DFT results

r2SCAN+rVV10 gives (Zn + Sb)-doped rutile TiO2 (16-f.u. cell, Ti sites substituted with 1 Zn and 2 Sb) (space group P1, lowest-energy configuration sampled, fully relaxed at zero pressure, a ≤ b in the parent rutile frame) (remark: this method missed its lab check; the rutile cell can't hold a distortion that may lower it; functionals disagree on whether it's polar; the cell is polar, so this may be a frozen ferroelectric's response; its symmetry isn't settled; undoped rutile TiO2 comes out much too soft) a soft phonon frequency for polarization along a of 14 1/cm, a soft phonon frequency for polarization along b of 14 1/cm, a soft-mode wavenumber along c of 45 1/cm, a proportion of the ionic dielectric response along a arising from the soft phonon of 0.93, a soft-mode dielectric strength normalised to the sum over all polar phonons (E ∥ b) of 0.93 and a ratio of the soft-mode dielectric strength to the ionic permittivity along c of 0.64.

DFT-PBEsol gives Hf-substituted perovskite BaZrO3 (4 Hf on Zr sites per 8 formula units) (stress-free crystal modeled by one SQS with P2/m symmetry, pseudocubic lattice constants a ≤ b ≤ c) (remark: the same calculation in r2SCAN+rVV10 missed its lab check; its symmetry isn't settled) a soft phonon frequency for polarization along a of 102 1/cm, a soft phonon frequency for polarization along b of 98 1/cm, a soft-mode wavenumber along c of 107 1/cm, a proportion of the ionic dielectric response along a arising from the soft phonon of 0.19, a soft-mode dielectric strength normalised to the sum over all polar phonons (E ∥ b) of 0.13 and a ratio of the soft-mode dielectric strength to the ionic permittivity along c of 0.33.

DFT-PBEsol gives perovskite BaTiO3 with 4 Ba replaced by La and 4 Ti by Sc in a supercell of 8 formula units (disorder modeled by one SQS, zero external stress, Cc space group, a ≤ b ≤ c in pseudocubic notation) (remark: the same calculation in r2SCAN+rVV10 missed its lab check; the cell is polar, so this may be a frozen ferroelectric's response) a soft phonon frequency for polarization along a of 61 1/cm, a soft phonon frequency for polarization along b of 61 1/cm, a soft-mode wavenumber along c of 73 1/cm, a proportion of the ionic dielectric response along a arising from the soft phonon of 0.11, a soft-mode dielectric strength normalised to the sum over all polar phonons (E ∥ b) of 0.11 and a ratio of the soft-mode dielectric strength to the ionic permittivity along c of 0.22.

DFT-PBEsol gives perovskite-phase SrZrO3 with 1 tungsten substituted for zirconium and 1 strontium vacancy for every 8 formula units (lowest-energy configuration found, zero stress, space group P1, pseudocubic axes with a ≤ b ≤ c) (remark: the same calculation in r2SCAN+rVV10 missed its lab check; the cell is polar, so this may be a frozen ferroelectric's response) a soft phonon frequency for polarization along a of 73 1/cm, a soft phonon frequency for polarization along b of 90 1/cm, a soft-mode wavenumber along c of 149 1/cm, a proportion of the ionic dielectric response along a arising from the soft phonon of 0.14, a soft-mode dielectric strength normalised to the sum over all polar phonons (E ∥ b) of 0.10 and a ratio of the soft-mode dielectric strength to the ionic permittivity along c of 0.11.

DFT (LDA) predicts that perovskite SrTiO3 with 4 Ba for Sr and 4 Hf for Ti in 8 formula units (one quasi-random cell, stress-free, space group Cc, pseudocubic axes a ≤ b ≤ c) (remark: the same calculation in r2SCAN+rVV10 missed its lab check; the cell is polar, so this may be a frozen ferroelectric's response; omits the quantum motion that keeps real SrTiO3 non-polar) has a soft phonon frequency for polarization along a of 70 1/cm, a soft phonon frequency for polarization along b of 183 1/cm, a soft-mode wavenumber along c of 183 1/cm, a proportion of the ionic dielectric response along a arising from the soft phonon of 0.12, a soft-mode dielectric strength normalised to the sum over all polar phonons (E ∥ b) of 0.14 and a ratio of the soft-mode dielectric strength to the ionic permittivity along c of 0.14.

DFT (LDA) predicts that RP-phase Ca4Ti3O10 ((001) film at +2% biaxial strain, space group Pc, the ideal Ruddlesden-Popper cell's axes a ≤ b) (remark: the same calculation in r2SCAN+rVV10 missed its lab check; the Ruddlesden-Popper cell can't hold tilts that may lower it; the cell is polar, so this may be a frozen ferroelectric's response; r2SCAN+rVV10 missed a lab check of how strain shifts anatase's soft mode) has a soft phonon frequency for polarization along a of 64 1/cm, a soft phonon frequency for polarization along b of 64 1/cm, a soft-mode wavenumber along c of 353 1/cm, a proportion of the ionic dielectric response along a arising from the soft phonon of 0.17, a soft-mode dielectric strength normalised to the sum over all polar phonons (E ∥ b) of 0.17 and a ratio of the soft-mode dielectric strength to the ionic permittivity along c of 0.22.

DFT (LDA) predicts that perovskite BaZrO3 with 1 Zr replaced by Nb and 1 O by N in a supercell of 8 formula units (lowest-energy configuration found, zero stress, space group P4, pseudocubic axes with a ≤ b ≤ c) (remark: the same calculation in r2SCAN+rVV10 missed its lab check) has a soft phonon frequency for polarization along a of 106 1/cm, a soft phonon frequency for polarization along b of 106 1/cm, a soft-mode wavenumber along c of 113 1/cm, a proportion of the ionic dielectric response along a arising from the soft phonon of 0.11, a soft-mode dielectric strength normalised to the sum over all polar phonons (E ∥ b) of 0.11 and a ratio of the soft-mode dielectric strength to the ionic permittivity along c of 0.11.

r2SCAN+rVV10 predicts that perovskite BaTiO3 with 6 Ba replaced by Nd and 6 Ti by Al in a supercell of 8 formula units (one quasi-random cell, stress-free, space group Ama2, pseudocubic axes a ≤ b ≤ c) (remark: this method missed its lab check) has a soft phonon frequency for polarization along a of 173 1/cm, a soft phonon frequency for polarization along b of 173 1/cm, a soft-mode wavenumber along c of 173 1/cm, a proportion of the ionic dielectric response along a arising from the soft phonon of 0.37, a soft-mode dielectric strength normalised to the sum over all polar phonons (E ∥ b) of 0.21 and a ratio of the soft-mode dielectric strength to the ionic permittivity along c of 0.21.

DFT-PBEsol predicts that (Ga + V)-doped rutile TiO2 (16-f.u. cell, Ti sites substituted with 1 Ga and 1 V) (lowest-energy configuration in the search, zero-stress geometry, symmetry Cm, a ≤ b along the parent rutile axes) (remark: the same calculation in r2SCAN+rVV10 missed its lab check; the cell is polar, so this may be a frozen ferroelectric's response; undoped rutile TiO2 comes out much too soft) has a soft phonon frequency for polarization along a of 63 1/cm, a soft phonon frequency for polarization along b of 63 1/cm, a soft-mode wavenumber along c of 64 1/cm, a proportion of the ionic dielectric response along a arising from the soft phonon of 0.48, a soft-mode dielectric strength normalised to the sum over all polar phonons (E ∥ b) of 0.48 and a ratio of the soft-mode dielectric strength to the ionic permittivity along c of 0.49.

DFT-PBEsol predicts that an anatase TiO2 supercell of 16 formula units with 1 Be and 1 W substituting for Ti (energetically preferred among sampled configurations, mechanically free, P1 structure, axes a ≤ b of the anatase parent cell) (remark: the same calculation in r2SCAN+rVV10 missed its lab check; the cell is polar, so this may be a frozen ferroelectric's response) has a soft phonon frequency for polarization along a of 195 1/cm, a soft phonon frequency for polarization along b of 240 1/cm, a soft-mode wavenumber along c of 313 1/cm, a proportion of the ionic dielectric response along a arising from the soft phonon of 0.13, a soft-mode dielectric strength normalised to the sum over all polar phonons (E ∥ b) of 0.19 and a ratio of the soft-mode dielectric strength to the ionic permittivity along c of 0.18.

r2SCAN+rVV10 predicts that the perovskite phase of BaTiO3 (P4mm film in (001) orientation, in-plane lattice locked to LaNiO3, pseudocubic axes labeled so that a ≤ b) (remark: this method missed its lab check; the cell is polar, so this may be a frozen ferroelectric's response; r2SCAN+rVV10 missed a lab check of how strain shifts anatase's soft mode) has a soft phonon frequency for polarization along a of 228 1/cm, a soft phonon frequency for polarization along b of 228 1/cm, a soft-mode wavenumber along c of 167 1/cm, a proportion of the ionic dielectric response along a arising from the soft phonon of 0.78, a soft-mode dielectric strength normalised to the sum over all polar phonons (E ∥ b) of 0.78 and a ratio of the soft-mode dielectric strength to the ionic permittivity along c of 0.65.

DFT-PBEsol gives TiO2:Ga,Cl (rutile, 1 Ga_Ti + 1 Cl_O in 16 f.u.) (lowest-energy configuration in the search, zero-stress geometry, symmetry Cm, a ≤ b along the parent rutile axes) (remark: the same calculation in r2SCAN+rVV10 missed its lab check; the rutile cell can't hold a distortion that may lower it; the cell is polar, so this may be a frozen ferroelectric's response; undoped rutile TiO2 comes out much too soft) a soft phonon frequency for polarization along a of 67 1/cm, a soft phonon frequency for polarization along b of 67 1/cm, a soft-mode wavenumber along c of 57 1/cm, a proportion of the ionic dielectric response along a arising from the soft phonon of 0.24, a soft-mode dielectric strength normalised to the sum over all polar phonons (E ∥ b) of 0.24 and a ratio of the soft-mode dielectric strength to the ionic permittivity along c of 0.54.

r2SCAN+rVV10 predicts that a superlattice of alternating (001) layers of perovskite SrTiO3 and SrZrO3 (1/3 cation-layer sequence, fully relaxed, Pc symmetry, pseudocubic axes ordered a ≤ b) (remark: this method missed its lab check; the cell is polar, so this may be a frozen ferroelectric's response; omits the quantum motion that keeps real SrTiO3 non-polar) has a soft phonon frequency for polarization along a of 96 1/cm, a soft phonon frequency for polarization along b of 96 1/cm, a soft-mode wavenumber along c of 96 1/cm, a proportion of the ionic dielectric response along a arising from the soft phonon of 0.09, a soft-mode dielectric strength normalised to the sum over all polar phonons (E ∥ b) of 0.09 and a ratio of the soft-mode dielectric strength to the ionic permittivity along c of 0.12.

DFT-PBEsol predicts that perovskite BaTiO3 with 2 Ba replaced by La and 2 Ti by Ga in a supercell of 8 formula units (solid solution modeled by a single SQS, zero applied stress, Cm space group, a ≤ b ≤ c in pseudocubic notation) (remark: the same calculation in r2SCAN+rVV10 missed its lab check; the cell is polar, so this may be a frozen ferroelectric's response) has a soft phonon frequency for polarization along a of 65 1/cm, a soft phonon frequency for polarization along b of 131 1/cm, a soft-mode wavenumber along c of 131 1/cm, a proportion of the ionic dielectric response along a arising from the soft phonon of 0.53, a soft-mode dielectric strength normalised to the sum over all polar phonons (E ∥ b) of 0.11 and a ratio of the soft-mode dielectric strength to the ionic permittivity along c of 0.11.

r2SCAN+rVV10 predicts that Ruddlesden-Popper Sr5Ti4O13 in which La occupies 2 of the Sr sites and Sc occupies 2 of the Ti sites in each 2-formula-unit cell (lowest-energy arrangement found, stress-free, space group P-1, axes of the ideal Ruddlesden-Popper cell with a ≤ b) (remark: this method missed its lab check) has a soft phonon frequency for polarization along a of 61 1/cm, a soft phonon frequency for polarization along b of 122 1/cm, a soft-mode wavenumber along c of 191 1/cm, a proportion of the ionic dielectric response along a arising from the soft phonon of 0.14, a soft-mode dielectric strength normalised to the sum over all polar phonons (E ∥ b) of 0.52 and a ratio of the soft-mode dielectric strength to the ionic permittivity along c of 0.19.

r2SCAN+rVV10 gives zinc-doped TiO2 in the rutile phase (1 Zn replacing Ti, 1 Zn interstitial, 8-f.u. cell) (space group P1, lowest-energy configuration sampled, fully relaxed at zero pressure, a ≤ b in the parent rutile frame) (remark: this method missed its lab check; functionals give different forms of the rutile cell; functionals disagree on whether it's polar; the cell is polar, so this may be a frozen ferroelectric's response; undoped rutile TiO2 comes out much too soft) a soft phonon frequency for polarization along a of 29 1/cm, a soft phonon frequency for polarization along b of 29 1/cm, a soft-mode wavenumber along c of 29 1/cm, a proportion of the ionic dielectric response along a arising from the soft phonon of 0.25, a soft-mode dielectric strength normalised to the sum over all polar phonons (E ∥ b) of 0.10 and a ratio of the soft-mode dielectric strength to the ionic permittivity along c of 0.25.

DFT-PBEsol predicts that perovskite SrHfO3 with 2 K for Sr and 1 O vacancy in 8 formula units (lowest arrangement found, stress-free, space group Pm, pseudocubic axes a ≤ b ≤ c) (remark: the same calculation in r2SCAN+rVV10 missed its lab check) has a soft phonon frequency for polarization along a of 73 1/cm, a soft phonon frequency for polarization along b of 222 1/cm, a soft-mode wavenumber along c of 95 1/cm, a proportion of the ionic dielectric response along a arising from the soft phonon of 0.10, a soft-mode dielectric strength normalised to the sum over all polar phonons (E ∥ b) of 0.15 and a ratio of the soft-mode dielectric strength to the ionic permittivity along c of 0.13.

r2SCAN+rVV10 predicts that a superlattice of alternating (110) layers of perovskite CaTiO3 and CaHfO3 (alternating 1 and 1 cation layers, zero stress, space group P21/c, pseudocubic axes with a ≤ b) (remark: this method missed its lab check) has a soft phonon frequency for polarization along a of 207 1/cm, a soft phonon frequency for polarization along b of 140 1/cm, a soft-mode wavenumber along c of 168 1/cm, a proportion of the ionic dielectric response along a arising from the soft phonon of 0.34, a soft-mode dielectric strength normalised to the sum over all polar phonons (E ∥ b) of 0.11 and a ratio of the soft-mode dielectric strength to the ionic permittivity along c of 0.35.

r2SCAN+rVV10 predicts that anatase TiO2 with 1 Sc for Ti and 1 interstitial Li in 16 formula units (lowest arrangement found, stress-free, space group Pmm2, the ideal anatase cell's axes a ≤ b) (remark: this method missed its lab check; the cell is polar, so this may be a frozen ferroelectric's response) has a soft phonon frequency for polarization along a of 60 1/cm, a soft phonon frequency for polarization along b of 137 1/cm, a soft-mode wavenumber along c of 336 1/cm, a proportion of the ionic dielectric response along a arising from the soft phonon of 0.18, a soft-mode dielectric strength normalised to the sum over all polar phonons (E ∥ b) of 0.14 and a ratio of the soft-mode dielectric strength to the ionic permittivity along c of 0.60.

DFT-PBEsol gives the 8-formula-unit perovskite BaZrO3 cell containing 1 Ga and 1 Nb in place of Zr atoms (lowest-energy config. found, stress = 0, SG C2/m, pseudocubic a ≤ b ≤ c) (remark: the same calculation in r2SCAN+rVV10 missed its lab check) a soft phonon frequency for polarization along a of 103 1/cm, a soft phonon frequency for polarization along b of 103 1/cm, a soft-mode wavenumber along c of 46 1/cm, a proportion of the ionic dielectric response along a arising from the soft phonon of 0.26, a soft-mode dielectric strength normalised to the sum over all polar phonons (E ∥ b) of 0.26 and a ratio of the soft-mode dielectric strength to the ionic permittivity along c of 0.61.